When Li2HgGeO4 [No. 20] is calculated with PBE (remark: doubtful: it includes the strain energy of another functional's geometry), the energy of formation is -1.5 eV per atom.
We ran PBE on Fe3Ni2 [Immm] and found that its energy of formation is 0.0 eV per atom.
We ran PET-MAD-S 1.6+D3(BJ) (machine-learned potential) on BiSbSTe2 [No. 160] and found that its energy of formation is -0.3 eV per atom.
When Mo2SSe3 [No. 156] is calculated with PET-MAD-S 1.6 (machine-learned potential) (remark: doubtful: it includes the strain energy of another functional's geometry), the energy of formation is -0.8 eV per atom.
We ran optB88-vdW on InGa2AlSb4 [Pmm2] (remark: doubtful: it includes the strain energy of another functional's geometry) and found that its energy of formation is -0.1 eV per atom.
We ran revPBE+D3(BJ) on MgH4ZnO4 [No. 10] (remark: doubtful: it includes the strain energy of another functional's geometry) and found that its energy of formation is -1.4 eV per atom.
When Ba2LaSbO6 [No. 148] is calculated with MACE-MPA-0 (machine-learned potential), the energy of formation is -2.8 eV per atom.
When InGa2N3 [Imm2] is calculated with PET-OMat-S (machine-learned potential), the energy of formation is -0.3 eV per atom.